Computed values

Ga6P2As3Sb (Cm) / PBE (remark: doubtful: the gap is so narrow that the bands may be inverted) / CBM effective mass 0.05 mₑ
Er4Co7Ga6 (Im-3m) / PBE / cell length a 8.142 Å